Calculated properties

## tungsten sulfide W7S30 (P1, no. 1)
HSE06+D3 results
calculated direct band gap: 2.54 eV
calculated band gap in the presence of spin-orbit coupling: 2.24 eV

## Hf3Os4Sn (P4/mmm)
a learned potential, on a structure that the potential relaxed and DFT didn't results
volume after relaxation with a machine-learning interatomic potential instead of DFT: 16.82 A^3/atom
MLIP formation energy (MLIP-relaxed structure, no DFT relaxation): -0.530 eV per atom
ΔE_MLIP vs. competing phases (MLIP-relaxed, not DFT-relaxed): 14 meV atom⁻¹

## NaCa5Cr4Si5O20(AsO4) (I-4c2, no. 120)
r2SCAN+U results
shear modulus: 90 GPa
tensile modulus: 225 GPa

## orthorhombic Y2W3O12 (Pbcn)
DFT (r2SCAN) results
average volume per atom: 21.1 A^3/atom